DFT results

InGaAl2Sb4 (Cm) | PET-OMat-S (machine-learned potential) | modulus of rigidity (Hill average) 24.36 GPa | isotropic Young's modulus in the Voigt–Reuss–Hill (VRH) scheme 61.69 GPa | polycrystalline Poisson's ratio ν (Hill average) 0.266 | Vickers hardness HV from an empirical formula 3.678 GPa | longitudinal wave velocity of the polycrystalline aggregate 4.011 km/s | S-wave velocity of the polycrystalline material 2.263 km/s